Simulation summary

r²SCAN gives an O atom (bonded to 1 In, 1 Ga and 1 Zn; to 2 In, 1 Ga and 1 Zn without the defect; 3.89 Å from the defect) at an O vacancy holding one H (charge +1; as H on metal; the missing O was bonded to 2 In, 1 Ga and 1 Zn; nearest metals Ga at 1.6 Å, Zn at 2.0 Å, In at 2.2 Å, In at 2.6 Å and Zn at 3.3 Å) in amorphous InGaZnO4 generated with a cooling rate of 3 K/ps (remark: such values missed their lab check; a learned potential made the glass) a nuclear quadrupole coupling constant C_Q of ¹⁷O of 4.49 MHz and a quadrupolar asymmetry parameter η_Q of 0.29.